Simulation summary

Ti5Nb2N7 (C2/m) (C2/m order with 33% unlike pairs) was studied in PET-OMat-S (machine-learned potential), where its relative energy vs. the C2/m ordering with 48% heteroatomic pairs equals -1.520 meV per atom.
Y3Sc4N7 (C2/m) (C2/m order with 52% unlike pairs) was studied in PET-OMAD-S (machine-learned potential), where its relative energy vs. the C2/m ordering with 48% heteroatomic pairs equals 8.276 meV per atom.